When a surface W atom (bonded to 10 W, and to C and In of the adsorbate; level with the adsorbate-free surface's top heavy atom) beside the adsorbed product of the step InMe3 → InMe2* + Me* on bare (110)-oriented tungsten surface (surface coverage 0.88 nm⁻²) is calculated with PBEsol ΔSCF on r²SCAN+rVV10 geometries (remark: its lab check passed, but had no case like this; the product may have lower forms), the core-level W 4f7/2 binding energy (from the Fermi level, calibrated to one measured line) is 31.26 eV and the core-level W 4f7/2 binding-energy shift (relative to the substrate's own line) is -0.13 eV.